Calculated properties

Within DFT (r2SCAN), hexagonal Bi₂MnSc [P-6m2, hexagonal] (remark: the magnetic order is undecided) is found to have a largest atomic moment of 4.11 μB, a magnetisation of 0.43 T, a size of the spin polarisation at Fermi level of 10 % and a lead of parallel spins over the best other order of 4 meV per magnetic atom.
tetragonal ZnYSi [I-4m2, tetragonal] was studied in DFT (r2SCAN), where its density equals 5.16 g/cm³, its energy above competing phases equals 40 meV/atom, its cohesive energy equals 4.11 eV/atom and its states at Fermi level equals 0.40 per eV per atom.
hexagonal CrAsO₃ [P6₃22, hexagonal] was studied in r2SCAN+rVV10, where its energy of formation equals -1.9 eV/atom.
Within r2SCAN+D3, tetragonal AgZr₂H₂ [I4/mmm, tetragonal] is found to have a density of 7.27 g/cm³, an energy above competing phases of 93 meV/atom and a states at Fermi level of 0.70 per eV per atom.
rhombohedral Ni₂ZnTeO₆ [R3, rhombohedral] was studied in DFT (r2SCAN), where its energy of formation equals -1.3 eV/atom.
hexagonal MnNa₆O₄ [P6₃mc, hexagonal] was studied in DFT (r2SCAN), where its density equals 2.89 g/cm³, its energy above competing phases equals 34 meV/atom and its cohesive energy equals 3.39 eV/atom.
Within r2SCAN with independent particles and HSE06's gap, orthorhombic NaAgN₂O₄ [Fdd2, orthorhombic] (gap: HSE06, wavelength: 589, thickness: 500) is found to have an electronic permittivity by independent particles of 2.95.
orthorhombic UCoO₃ [Pnma, orthorhombic] was studied in r2SCAN+U, where its energy of formation equals -2.7 eV/atom.
monoclinic Cr₃O₅ [C2/c, monoclinic] was studied in r2SCAN+U, where its density equals 4.96 g/cm³ and its states at Fermi level equals 0.139 per eV per atom.
Within r2SCAN+rVV10, orthorhombic PtBr₂ [Immm, orthorhombic] is found to have a net moment of 0.0 μB/atom.
Within r2SCAN+rVV10, tetragonal ordered CoI₁.₅Cl₀.₅ [P4₂nm, tetragonal] is found to have a largest altermagnetic splitting of 0.08 eV, a mean altermagnetic splitting of 0.010 eV and a lead of the best altermagnetic order over the best other of 0.0 meV per magnetic atom.
Within r2SCAN+U+rVV10, Cs3MnCl5 [I4/mcm] (remark: the magnetic order is undecided) is found to have a largest atomic moment of 4.30 μB, a magnetisation of 0.00 T and a lead of parallel spins over the best other order of 0.0 meV per magnetic atom.
cubic BeCaK₂F₆ [Fm-3m, cubic] was studied in DFT (PBE), where its energy of formation equals -3.2 eV/atom.
monoclinic Y₃Si₂O₆Cl₅ [C2/m, monoclinic] was studied in DFT (r2SCAN), where its energy of formation equals -3.1 eV/atom.
Within hybrid DFT (HSE06), orthorhombic BaP₂N₄ [Imm2, orthorhombic] is found to have a calculated least direct gap of 5.23 eV.
Within DFT (r2SCAN), hexagonal CuCs₃O₃ [P6₃/m, hexagonal] is found to have an energy of formation of -1.1 eV/atom.